Computed values

At the B3LYP-D4/C-PCM level, the third transition state in the aqueous cleavage of the Ge-O bond of Ge(OH)F2-OSiH3 (a cluster model of SiGe's oxide) by acid hydrolysis with H3O⁺ (3 further explicit waters, etchant at 1 mol/L, associative path; at this point: H transfer) shows a distance between the central Ge and the leaving O of 1.922 angstrom and an imaginary frequency magnitude of 421 1/cm.